Simulation summary

dimerized Si(100) (2×1) with a monolayer of F, one on each dimer atom, C atom (bonded to 3 H and N; one of 2 alike) of intact adsorbed HNMe2, at a coverage of 0.85/nm² by r2SCAN ΔSCF on r2SCAN+rVV10 geometries -> EB(C 1s) (adsorbate-free surface E_vac = 0, calibrated to one experimental line) 291.81 eV
Mo(110) surface with a 1/2 ML (2×1) oxygen overlayer in threefold sites, C atom (in CO; bonded to O, and to 3 Mo of the surface) of reacted tricarbonyl(2,3-dimethylbutadiene)ruthenium (split into C8H10O2Ru (on Mo and O) and CO (on Mo)), at a coverage of 0.89/nm² by PBEsol ΔSCF on r2SCAN+rVV10 geometries (remark: its lab check passed, but had no case like this; other products may be lower) -> binding energy of the C 1s photoemission line (zero at the Fermi level, calibrated using one measured line) 285.43 eV
α-quartz SiO2(0001) with 9.7 geminal silanols per nm², C atom (in CH2; bonded to 2 H, and to O and Si of the surface) of reacted CH2 (turned into CH3O (with OH from the slab, on Si)), coverage 0.70 per nm² by r2SCAN ΔSCF on r2SCAN+rVV10 geometries (remark: its lab check passed, but had no case like this; other products may be lower) -> EB(C 1s) (adsorbate-free surface E_vac = 0, calibrated to one experimental line) 291.67 eV
clean (0001) surface of ruthenium, C atom (in C2H3O; bonded to O and C, and to Ru of the surface) of reacted MeCHO (split into C2H3O (on Ru) and H (on Ru)), at a coverage of 0.99/nm² by RPBE ΔSCF on r2SCAN+rVV10 geometries (remark: other products may be lower) -> binding energy of the C 1s photoemission line (zero at the Fermi level, calibrated using one measured line) 285.14 eV
adsorbate-free β-Si3N4(0001), C atom (bonded to H, 2 C and Ru, and to Si of the surface) of intact adsorbed RuCp2, at a coverage of 0.67/nm² by HSE06 ΔSCF on r2SCAN+rVV10 geometries (remark: its lab check passed, but had no case like this; the surface is metastable, as it has a lower form; partly dissociated, with a bond stretched by over 18%) -> EB(C 1s) (adsorbate-free surface E_vac = 0, calibrated to one experimental line) 291.02 eV
hydroxylated monoclinic HfO2(-111), with 2.3 terminal OH and 2.3 bridging OH per nm², C atom (in C4H10Al; bonded to 2 H, C and Al; C-C 1.53 Å, C-Al 2.01 Å) of the adsorbed product of the step O-H* + AlEt3 → O-AlEt2* + C2H6, coverage 0.76 per nm² by HSE06 ΔSCF on r2SCAN+rVV10 geometries (remark: its lab check passed, but had no case like this; the product may have lower forms) -> EB(C 1s) (adsorbate-free surface E_vac = 0, calibrated to one experimental line) 288.64 eV
pristine am-InGaZnO4 surface, C atom (bonded to 3 H and C; one of 3 alike) of intact adsorbed dicobalt hexacarbonyl tert-butylacetylene, at a coverage of 0.86/nm² by r2SCAN ΔSCF on r2SCAN+rVV10 geometries (remark: its lab check passed, but had no case like this; one small patch, and a learned potential made the glass) -> EB(C 1s) (adsorbate-free surface E_vac = 0, calibrated to one experimental line) 290.28 eV
clean Ge(100)-p(2×2) with buckled dimers, C atom (in CH3; bonded to 3 H, and to Ge of the surface) of reacted AlMe3 (split into C2H6Al (on Ge) and CH3 (on Ge)), at a coverage of 0.78/nm² by r2SCAN ΔSCF on r2SCAN+rVV10 geometries (remark: its lab check passed, but had no case like this; other products may be lower) -> EB(C 1s) (adsorbate-free surface E_vac = 0, calibrated to one experimental line) 288.57 eV
bare CoSi2(111), ending in a Si-Co-Si trilayer, C atom (bonded to 2 H, N and C; one of 4 alike) of intact adsorbed Hf(NEtMe)4, coverage 0.91 per nm² by RPBE ΔSCF on r2SCAN+rVV10 geometries (remark: its lab check passed, but had no case like this; the hole is probably overscreened in this small cell; a charge-transfer final state, so the main line may lie higher) -> binding energy of the C 1s photoemission line (zero at the Fermi level, calibrated using one measured line) 286.32 eV
clean (111) surface of rhodium, C atom (in CO; bonded to O, and to 3 Rh of the surface) of reacted COS (split into CO (on Rh) and S (on Rh)), at a coverage of 1.01/nm² by r2SCAN ΔSCF on r2SCAN+rVV10 geometries (remark: its lab check passed, but had no case like this; other products may be lower) -> binding energy of the C 1s photoemission line (zero at the Fermi level, calibrated using one measured line) 285.22 eV
bare C54-TiSi2(001), C atom (bonded to 3 H and C) of intact adsorbed GaEt3, coverage 0.64 per nm² by r2SCAN ΔSCF on r2SCAN+rVV10 geometries (remark: its lab check passed, but had no case like this; the thin slab distorts; the surface is metastable, as it has a lower form; at best metastable, as a reacted form is lower) -> binding energy of the C 1s photoemission line (zero at the Fermi level, calibrated using one measured line) 285.05 eV
bare Pnma-NiSi(010) (shortest cell edge along b), C atom (in C4F6, which has no bond to the surface; bonded to 2 F and 2 C; one of 2 alike) of reacted octafluorocyclobutane (split into C4F6 (with no bond to the surface) and 2 × F (on Si)), at a coverage of 0.89/nm² by PBEsol ΔSCF on r2SCAN+rVV10 geometries (remark: its lab check passed, but had no case like this; the thin slab distorts; the surface is metastable, as it has a lower form; other products may be lower; a charge-transfer final state, so the main line may lie higher) -> binding energy of the C 1s photoemission line (zero at the Fermi level, calibrated using one measured line) 290.27 eV